Computed values

4H-SiC, Co$_{\mathrm{Si}}$ defect, site 2b, first coordination shell 4 × C, average site–C distance 1.89 Å | r2SCAN | Bader charge of the Co atom (defect charge +1) 0.85 e | Bader charge of the Co atom (defect charge 0) 0.86 e | Bader charge of the Co atom (defect charge -2) 0.85 e
SiH3(NMe2) adsorbed on hydroxylated monoclinic HfO2(-111), with 2.3 terminal OH, 2.3 bridging OH and 2.3 H2O per nm², 0.76 intact molecules per nm² | r2SCAN+rVV10 (remark: not checked against measurements) | adsorption energy (negative if bound) -1.01 eV
rhombohedral Sb2Te3 [R-3m], Si on Sb's site | HSE06 | distance from the Si atom to its nearest neighbour, Te (charge -1) 2.77 Å | displacement of the Si atom from the lattice site (charge -1) 0.02 Å
transition state of the gas-phase protolysis Pt(MeCp)(CH3)3 + CH3OH → Pt(CH3O)(CH3)3 + MeCpH, singlet path; MeCpH: 1-methylcyclopentadiene | ωB97X-D3(BJ) | H-C distance (forming bond) 1.23 Å | H-C Mayer bond order (forming bond) 0.66
self-trapped holes (a peroxide at charge +2) in amorphous InGaZnO4, on atoms within a few Å of an O site at the top of the valence band, originally bonded to Zn at 1.91 Å, In at 2.04 Å, In at 2.10 Å | HISS (remark: a learned potential made the glass; not checked against measurements, and a related check on crystals missed; a single hole may be bound too weakly; one site in one model) | transition level below conduction band (+2/+1) 1.69 eV | transition level below conduction band (+1/0) 2.39 eV | transition level above valence band (+2/+1) 1.74 eV | transition level above valence band (+1/0) 1.04 eV
aqueous cleavage of the Si-Si bond of Si(BH3⁻)(SiH3)(OH)-SiH3 (a cluster model of silicon with boron) by F⁻, 3 extra explicit H2O, [etchant] = 1 M, direct route, no adduct | ωB97M-V/SMD//B3LYP-D4 (remark: this method missed its lab check; continuum solvation is poor at so high a charge) | Gibbs energy barrier at 25 °C (largest rise from the reactants or any minimum reached first) 78.4 kJ/mol | log10 of the Eyring rate per bond in s⁻¹ (25 °C, 1 mol/L of etchant) -0.9 | log10 of the second-order Eyring rate constant per bond in L mol⁻¹ s⁻¹ (25 °C, dilute limit) -0.9
zincblende SiGe [F$\bar{4}$3m], V$_{\mathrm{Ge}}$–V$_{\mathrm{Si}}$ pair, an ordered alloy, charge -1, spin 1/2, about C1 symmetry, nucleus: Si with 4 Ge at 2.39 to 2.42 Å, 2.39 Å from the atom with the most spin | HSE06 (remark: the ground state is unsure; sensitive to the k-mesh) | net spin on the atom (in its Voronoi cell) 0.045 electrons | net s spin on the atom (in its PAW sphere) 0.002 electrons | net p spin on the atom (in its PAW sphere) 0.011 electrons | net d spin on the atom (in its PAW sphere) 0.003 electrons
Rh [Fm-3m], in shear on (001) along [100], other stresses relaxed | r2SCAN | strain energy (at 15.8% shear strain) 162.2 meV/atom | strain energy (at 17.5% shear strain) 185.9 meV/atom
OH-terminated amorphous SiO$_2$ (4.1 OH nm⁻²), O atom (in C3H9HfNO; bonded to H and Hf) of the adsorbed product of the step (O)2Hf(NEtMe)2* + H2O → (O)2Hf(NEtMe)(OH)* + HNEtMe (earlier: Hf(NEtMe)4 binds at O-H and loses NEtMe as HNEtMe, then the grafted group loses NEtMe as HNEtMe to another O-H), adsorption density 0.69 nm⁻² | PBEsol ΔSCF on r2SCAN+rVV10 geometries (remark: its lab check passed, but had no case like this; one small patch, and a learned potential made the glass; the surface is metastable, as it has a lower form; the product may have lower forms) | core-level O 1s binding energy (from the vacuum level of the adsorbate-free surface, calibrated to one measured line) 537.38 eV | core-level O 1s binding-energy shift (relative to the substrate's own line) -0.78 eV
cyclic CH(SiI$_2$)CHCHCHCH adsorbed on Si-terminated TaSi$_2$(10$\bar{1}$2) | rev-vdW-DF2 (remark: some starts fell apart, so it may be short-lived) | net Bader charge on the adsorbate -1.62 e | work function change on adsorption (one adsorbate per 1.53 nm²) -0.28 eV | highest harmonic wavenumber of the adsorbate 3126 cm-1
gas-phase reaction Cu(NEt2) → CuH + EtN=CHMe | CCSD(T)//PBE0-D3(BJ) (remark: not checked against measurements) | reaction enthalpy at 298 K 67.0 kJ/mol
monoclinic Ga$_2$O$_3$, O$_{\mathrm{i}}$ defect, charge +1, spin 1/2, about C1 symmetry, nucleus: Ga with 4 O at 1.79 to 2.05 Å, 2.39 Å from the atom with the most spin | HSE06 (remark: the isotropic part lacks core polarization) | isotropic ⁶⁹Ga hyperfine coupling a -6.65 MHz | axial ⁶⁹Ga hyperfine coupling b (A∥ = a + 2b) 1.05 MHz
diamond cubic Si [Fd-3m], Te on Si's site next to a vacancy of Si, net spin 2 μB at charge 0 and 1 μB at charge -1 | r2SCAN + one-dimensional multiphonon theory with HSE06 coupling (remark: the spin is unsure; such values missed their lab check badly, and real capture can be far faster) | direct multiphonon capture cross-section at 300 K (electron capture at charge 0) 9.9e-16 cm²
loss of H⁺ and H$_2$O from [Cu(H$_3$SiO$_4$)(H$_2$O)$_5$]⁺ to give [Cu(H$_3$SiO$_4$)(OH)(H$_2$O)$_3$] in water, ligand, in any protonation state: silicate | r2SCAN-D4/SMD//B3LYP-D4 with 12 explicit outer waters (remark: the same calculation in ωB97M-V/SMD missed its lab check; the method's mean absolute error on like measurements is 2.6 log units) | pKa at 25 °C 4.6
clean W(110), reaction PC4H11O3* → PC4H10O2* + HO* at a full inhibitor layer of butylphosphonic acid (bound by BuPO3H2 → PC4H10O3* + ½ H2; 5.4 per nm²), surface cell area 1.48 nm² | r2SCAN+rVV10 (remark: this method missed its lab check on layers' densities and losses; other bonds change too; the initial surface has a lower form; the products may lie far above their lowest places) | reaction energy (to the adsorbed products) -0.06 eV
clean Ru(0001), reaction RuO4 → RuO3* + O* at a full inhibitor layer of butyl(dimethylamino)dimethylsilane (bound by SiMe2(nBu)(NMe2) → SiC8H20N* + ½ H2; 1.9 per nm²), surface cell area 1.57 nm² | optB88-vdW//r2SCAN+rVV10 (remark: not checked against measurements; an unconfirmed saddle; the inhibitors move aside, over an unknown barrier) | transition-state energy (relative to the separated reactants) -4.20 eV | shift of the transition-state energy by the inhibitor (inhibited less uninhibited surface, each at its best site) 0.36 eV